Computed values

Within HISS, W on Hf's site near the interface of amorphous HfO2 on monolayer WSe2 (2.7 Å into the amorphous HfO2 from interface 1, at a site bonded to 7 O) (remark: one site in one model; one charge is only metastable; the glass itself may hold the carrier; includes a wider rearrangement of the stack; not converged with the cell's size; the same calculation in HSE06 missed its lab check) is found to have a transition level above valence band of monolayer WSe2 (-1/-2) of 2.56 eV.
Within HSE06+D3(BJ), the oxygen vacancy with an added fluorine atom near the interface of amorphous Al2O3 deposited on monolayer WSe2 (in the amorphous Al2O3, 1.7 Å away from interface 1) (remark: one site in one model; includes a wider rearrangement of the stack; this method missed its lab check) is found to have a transition level above valence band of monolayer WSe2 (0/-1) of 1.74 eV.
interstitial H near the interface of h-BN on monolayer WSe2 (3.3 Å into the h-BN from interface 2, bonded to 1 N at charge +1, bonded to 2 B at charge -1) was studied in HISS (remark: one site in one model; one charge is only metastable; includes a wider rearrangement of the stack; not converged with the cell's size; the same calculation in HSE06 missed its lab check), where its transition level above valence band of monolayer WSe2 (+1/0) equals 2.47 eV.